Ca2V2O7 (P-1) was studied in a search for surface states (r²SCAN) (remark: may differ on a face or cut of like energy), where its theoretical extension of empty surface states into the gap from the conduction band edge equals 0.05 eV, its theoretical extent of occupied surface states into the band gap equals 0.24 eV and its theoretical portion of the bandgap spanned by surface states equals 0.29 eV.
Within a search for surface states (r²SCAN), thiogallate-type SnHg₂Se₄ is found to have a theoretical extension of empty surface states into the gap from the conduction band edge of 0.00 eV, a theoretical extent of occupied surface states into the band gap of 0.08 eV and a theoretical portion of the bandgap spanned by surface states of 0.08 eV.
Cd8Te7Se (F-43m) was studied in a search for surface states (r²SCAN+rVV10), where its theoretical extension of empty surface states into the gap from the conduction band edge equals 0.00 eV, its theoretical extent of occupied surface states into the band gap equals 0.00 eV and its theoretical portion of the bandgap spanned by surface states equals 0.00 eV.
Within a search for surface states (r²SCAN), Ga₂ZnGeN₄ (I4̄2m, no. 121) is found to have a theoretical extension of empty surface states into the gap from the conduction band edge of 0.06 eV, a theoretical extent of occupied surface states into the band gap of 0.20 eV and a theoretical portion of the bandgap spanned by surface states of 0.26 eV.
Ag₂GeTe₂Se (Cmc2₁, no. 36) was studied in a search for surface states (r²SCAN+rVV10), where its theoretical extension of empty surface states into the gap from the conduction band edge equals 0.00 eV, its theoretical extent of occupied surface states into the band gap equals 0.00 eV and its theoretical portion of the bandgap spanned by surface states equals 0.00 eV.
Within a search for surface states (r²SCAN), Ga₂GeTe (I4̄2d, no. 122) (remark: may differ on a face or cut of like energy) is found to have a theoretical extension of empty surface states into the gap from the conduction band edge of 0.00 eV, a theoretical extent of occupied surface states into the band gap of 0.00 eV and a theoretical portion of the bandgap spanned by surface states of 0.00 eV.
Within a search for surface states (r²SCAN), ZnCd₃Te₄ (I4̄2m, no. 121) is found to have a theoretical extension of empty surface states into the gap from the conduction band edge of 0.00 eV, a theoretical extent of occupied surface states into the band gap of 0.00 eV and a theoretical portion of the bandgap spanned by surface states of 0.00 eV.
Within a search for surface states (r²SCAN), hexagonal GaYO₃ (P6₃cm, no. 185) is found to have a theoretical extension of empty surface states into the gap from the conduction band edge of 0.00 eV, a theoretical extent of occupied surface states into the band gap of 0.35 eV and a theoretical portion of the bandgap spanned by surface states of 0.35 eV.
Within a search for surface states (r²SCAN+rVV10), AgSbSe (Pnma) is found to have a theoretical extension of empty surface states into the gap from the conduction band edge of 0.00 eV, a theoretical extent of occupied surface states into the band gap of 0.00 eV and a theoretical portion of the bandgap spanned by surface states of 0.00 eV.
BeGeAsP (Cc, no. 9) was studied in a search for surface states (r²SCAN), where its theoretical extension of empty surface states into the gap from the conduction band edge equals 0.41 eV, its theoretical extent of occupied surface states into the band gap equals 0.00 eV and its theoretical portion of the bandgap spanned by surface states equals 0.41 eV.
Within a search for surface states (r²SCAN), LaP3O9 (C2221) is found to have a theoretical extension of empty surface states into the gap from the conduction band edge of 0.59 eV, a theoretical extent of occupied surface states into the band gap of 0.54 eV and a theoretical portion of the bandgap spanned by surface states of 1.13 eV.
Within a search for surface states (r²SCAN), calcite-type aluminum orthoborate is found to have a theoretical extension of empty surface states into the gap from the conduction band edge of 0.45 eV, a theoretical extent of occupied surface states into the band gap of 0.52 eV and a theoretical portion of the bandgap spanned by surface states of 0.96 eV.